{"formula": "a-Ga2O3", "case": "O atom (neighbours Ga at 1.87 Å (which has 4 O), Ga at 1.98 Å (5 O), Ga at 2.10 Å (6 O); 3.21 Å from the defect) at an O vacancy (charge +1; the missing O was bonded to 3 Ga; nearest metals Ga at 1.9 Å, Ga at 2.4 Å, Ga at 3.0 Å, Ga at 3.2 Å and Ga at 3.7 Å)", "xc": "r²SCAN", "remark": "not checked against measurements; a learned potential made the glass; this form is never the stable one in HSE06", "oxygen-17 isotropic hyperfine coupling (HFC) [MHz]": -55.4, "smallest-magnitude principal component of the oxygen-17 hyperfine interaction [MHz]": -46.8, "oxygen-17 principal hyperfine parameter A of intermediate magnitude [MHz]": -46.9, "¹⁷O hyperfine principal value (largest in magnitude) [MHz]": -72.6}